First-principles data

Mg₃Cu₂ZnO₆ (space group Pm)
functional: rVV10
DOS within ~0.4 eV of E_F: 0.154 states/eV per atom